compound & space group & case & theory & remark & result \\
\hline
Ba$_{4}$Sn$_{2}$O(110) slab & P2$_{1}$/m, monoclinic & - & DFT-r2SCAN & on (110), next to Ba and Sn & r2SCAN activation energy for dissociation of adsorbed N$_{2}$ 1.55 eV; E$_{a}$(N$_{2}$(g) dissociative adsorption, r2SCAN) 0.97 eV; E$_{ads}$(dissociated N$_{2}$, adjacent fragments, r2SCAN) 0.02 eV; DFT-r2SCAN transition-state energy for bond cleavage in N$_{2}$ 0.967 eV \\
HfVB$_{4}$ & P6/mmm, hexagonal & - & DFT-PBEsol & - & magnetization M 0.0 μB per atom \\
Gd$_{7}$YMo$_{12}$O$_{48}$ & Cm, monoclinic & - & DFT-r2SCAN & - & ΔE$_{f}$ -2.7 eV atom⁻¹ \\
Gd$_{2}$Mo$_{2}$O$_{7}$ & Fd$\bar{3}$m, cubic & - & DFT-r2SCAN & - & ΔE$_{f}$ -2.9 eV atom⁻¹ \\
digallium pentatelluride (Ga$_{2}$Te$_{5}$) & I4/m, tetragonal & - & HSEsol & - & atomic volume 31 Å³/atom \\
orthorhombic Cu2CdGeSeS3 & Pmn2_1 & - & DFT-HSE06 & - & calculated E$_{g}$ (direct) 1.46 eV; calculated band gap with SOC 1.45 eV; density ρ 4.84 g cm⁻³; ΔE vs. competing phases 8 meV per atom \\
Ba17SrCr12S36 & C2 & (310) surface & DFT-r2SCAN & - & specific surface energy 0.6 J/m2 \\
Ba$_{3}$Y$_{4}$O$_{9}$(02$\bar{2}$7) slab & R$\bar{3}$, rhombohedral & - & r2SCAN+rVV10 & about 0.6 eV more on a face of like energy; the crystal distorts in a learned potential & electron affinity (semilocal DFT) 0.06 eV; IE (semilocal DFT) 4.18 eV \\
Ti$_{6}$ON$_{2}$ & P$\bar{3}$1m, trigonal & - & DFT-r2SCAN & - & modulus of elasticity in shear 103 GPa; Young's modulus 263 GPa \\
CsY$_{2}$CuS$_{4}$ & Cmcm, orthorhombic & - & DFT-r2SCAN & - & ΔE$_{f}$ -1.9 eV atom⁻¹ \\
Cs$_{3}$Mo$_{2}$N$_{5}$ & I4$_{1}$, tetragonal & - & DFT-HSE06 & - & calculated E$_{g}$ (direct) 2.51 eV \\
CaLaFeTiO$_{6}$ & P2$_{1}$, monoclinic & - & DFT-r2SCAN & - & density ρ 5.37 g cm⁻³; ΔE vs. competing phases 13 meV per atom; energy of cohesion 6.35 eV atom⁻¹ \\